Calculated properties

At the SevenNet-l3i5 (machine-learned potential) level, InGa2Al3P6 [Cm] shows a volume of 21.7 Å^3/atom.

At the rev-vdW-DF2 level, Ga2SeTe2 [R-3m, no. 166] shows a volume of 25.1 Å^3/atom.

According to DFT (PBEsol), HgMg3S2Se2 [Pmm2] has a volume of 25.0 Å^3/atom.

At the DFT-LDA level, ordered Cd0.5Zn0.5S0.5Se0.5 [Pmm2, no. 25] shows a volume of 22.8 Å^3/atom.